Computed values

Formula  Space group  Case  measured  Method  Remark  Result
Pt2GeSi  Pmc21  -  -  MS2  -  N(E) within ~0.2 eV of E$_{F}$ 0.244 states/eV per atom
rhombohedral InBP$_{2}$  R3m, No. 160  -1.2% (0001) biaxial strain  -  GGA-PBE  -  N(E) within ~0.2 eV of E$_{F}$ 0.095 states/eV per atom; strain-induced change in total energy 2.584 meV/atom; mean in-plane stress σ$_{∥}$ (positive = tensile) -1.677 GPa
L12 AuNi$_{3}$  -  -  -  r²SCAN  -  N(E) within ~0.2 eV of E$_{F}$ 1.378 states/eV per atom; DOS spin polarization near E$_{F}$ -79.25 %; largest on-site spin moment 0.690 μ_B
cubic Si$_{7}$C  P$\bar{4}$3m, No. 215  (111) in-plane biaxial strain of +1.6%, no out-of-plane cell relaxation  -  optB88-vdW  -  N(E) within ~0.2 eV of E$_{F}$ 0.040 states/eV per atom
CsCl-type cobalt monosilicide  Pm$\bar{3}$m, No. 221  -  -  r²SCAN  -  N(E) within ~0.2 eV of E$_{F}$ 0.308 states/eV per atom; ⟨v$_{F}$⟩ 4.234 10⁵ m/s; DOS spin polarization near E$_{F}$ -37.81 %; largest on-site spin moment 0.985 μ_B
trigonal ordered CrS$_{0.5}$Se$_{0.5}$  P3m1, No. 156  constrained to the Mn$_{2}$SSe lattice  -  WC  -  N(E) within ~0.2 eV of E$_{F}$ 0.667 states/eV per atom; ⟨v$_{F}$⟩ 2.896 10⁵ m/s; DOS spin polarization near E$_{F}$ 99.99 %; largest on-site spin moment 3.579 μ_B
Ba2CuTe3  P-6  -  -  MS2  -  N(E) within ~0.2 eV of E$_{F}$ 0.960 states/eV per atom
BiP3  R-3m  at 2 GPa  -  PBEsol+D3(BJ)  -  N(E) within ~0.2 eV of E$_{F}$ 0.285 states/eV per atom
Sr2RuNbO6  P4/mmm  -  -  r²SCAN  -  N(E) within ~0.2 eV of E$_{F}$ 0.191 states/eV per atom; largest on-site spin moment 0.934 μ_B
hcp silver  P6$_{3}$/mmc, No. 194  -  -  GGA-PBE  -  N(E) within ~0.2 eV of E$_{F}$ 0.291 states/eV per atom
rhombohedral SnAlCr$_{2}$Ti$_{4}$  R$\bar{3}$m, No. 166  constrained to the Ti$_{4}$Mo$_{2}$AlSn lattice  -  optB86b-vdW  doubtful  N(E) within ~0.2 eV of E$_{F}$ 0.550 states/eV per atom
monoclinic Pb$_{2}$SiC  Cm, No. 8  -  -  GGA-PBEsol  doubtful  N(E) within ~0.2 eV of E$_{F}$ 0.317 states/eV per atom
hexagonal yttrium disilicide  -  -  -  WC  -  N(E) within ~0.2 eV of E$_{F}$ 0.601 states/eV per atom; ⟨v$_{F}$⟩ 6.778 10⁵ m/s
HfTi3Si3Ge  Pm  -  -  r2SCAN+SOC  -  N(E) within ~0.2 eV of E$_{F}$ 0.330 states/eV per atom
orthorhombic Al$_{2}$NiLa  Cmmm, No. 65  +1.5% (001) biaxial strain  -  GGA-PBEsol  -  N(E) within ~0.2 eV of E$_{F}$ 0.815 states/eV per atom; strain-induced change in total energy 4.752 meV/atom; mean in-plane stress σ$_{∥}$ (positive = tensile) 2.299 GPa
Heusler MnCo$_{2}$Si  Fm$\bar{3}$m, No. 225  shear strain of +6.75% between the [110] and [001] directions  unstrained MnCo2Si (Heusler, Fm-3m): ordered moment 3.57 μB (for Mn)  WC  -  N(E) within ~0.2 eV of E$_{F}$ 0.303 states/eV per atom; ⟨v$_{F}$⟩ 5.144 10⁵ m/s; DOS spin polarization near E$_{F}$ 97.37 %; largest on-site spin moment 2.843 μ_B
CaPd2As2  I4/mmm  +3% biaxial strain in the (001) plane, other dimensions held  -  GGA-PBEsol  -  N(E) within ~0.2 eV of E$_{F}$ 0.387 states/eV per atom; strain-induced change in total energy 19.12 meV/atom; mean in-plane stress σ$_{∥}$ (positive = tensile) 5.132 GPa
tetragonal Be$_{2}$CdGe$_{2}$  P4/nmm, No. 129  -  -  PBEsol+D3  doubtful  N(E) within ~0.2 eV of E$_{F}$ 0.172 states/eV per atom
trigonal Nb$_{3}$Hf$_{3}$C$_{4}$  P3m1, No. 156  -  -  rev-vdW-DF2  -  N(E) within ~0.2 eV of E$_{F}$ 0.614 states/eV per atom
trigonal NiTeSe  P3m1, No. 156  +2% uniaxial strain parallel to [0001]  -  WC  -  N(E) within ~0.2 eV of E$_{F}$ 0.492 states/eV per atom; ⟨v$_{F}$⟩ 5.417 10⁵ m/s
hexagonal ZnAu  P6$_{3}$/mmc, No. 194  -  -  GGA-PBEsol  doubtful  N(E) within ~0.2 eV of E$_{F}$ 0.272 states/eV per atom; ⟨v$_{F}$⟩ 10.35 10⁵ m/s
tetragonal Al$_{2}$CuRh  P4mm, No. 99  -  -  BLYP  -  N(E) within ~0.2 eV of E$_{F}$ 0.453 states/eV per atom; ⟨v$_{F}$⟩ 4.963 10⁵ m/s
tetragonal AgZr$_{2}$  I4/mmm, No. 139  external pressure of 6 GPa  -  WC  -  N(E) within ~0.2 eV of E$_{F}$ 0.706 states/eV per atom; ⟨v$_{F}$⟩ 4.058 10⁵ m/s
trigonal Sn$_{2}$AuPd  P$\bar{3}$m1, No. 164  +2% uniaxial strain parallel to [0001]  -  LAK  -  N(E) within ~0.2 eV of E$_{F}$ 0.341 states/eV per atom; ⟨v$_{F}$⟩ 9.880 10⁵ m/s; strain-induced change in total energy 2.919 meV/atom; longitudinal stress in uniaxial tension (+) or compression (−) 1.746 GPa
trigonal HgCdSbCl  P3m1, No. 156  external pressure of 0.5 GPa  -  r2SCAN+rVV10  -  N(E) within ~0.2 eV of E$_{F}$ 0.206 states/eV per atom
tetragonal WHfO$_{4}$  P4/mmm, No. 123  -0.75% uniaxial strain parallel to [001]  -  SCAN  -  N(E) within ~0.2 eV of E$_{F}$ 0.581 states/eV per atom
gamma-VH2  Fm-3m  -  -  GGA-PBEsol  doubtful: the average over energy may be far from the value at the Fermi level itself, and can even change the other way  N(E) within ~0.2 eV of E$_{F}$ 0.454 states/eV per atom
MgCu2-type Zn$_{2}$Zr  -  -  -  r²SCAN  -  N(E) within ~0.2 eV of E$_{F}$ 1.222 states/eV per atom; G$_{VRH}$ 58.83 GPa; Hill Young's modulus E$_{H}$ 150.5 GPa; single-crystal elastic constant C11 191.8 GPa; single-crystal elastic constant C12 74.52 GPa; single-crystal elastic constant C44 58.94 GPa
tetragonal Zn$_{4}$ScLiGe$_{4}$  P4mm, No. 99  -  -  r²SCAN  -  N(E) within ~0.2 eV of E$_{F}$ 0.264 states/eV per atom
HfTiSi2  Pmn21  -  -  GGA-PBEsol  -  N(E) within ~0.2 eV of E$_{F}$ 0.281 states/eV per atom
Ti2Ga  P63/mmc  -  -  r²SCAN  -  N(E) within ~0.2 eV of E$_{F}$ 1.070 states/eV per atom
rhombohedral Ti$_{4}$TaC$_{5}$  R$\bar{3}$m, No. 166  -0.75% (0001) biaxial strain  -  GGA-PBEsol  -  N(E) within ~0.2 eV of E$_{F}$ 0.221 states/eV per atom; strain-induced change in total energy 2.231 meV/atom; mean in-plane stress σ$_{∥}$ (positive = tensile) -4.633 GPa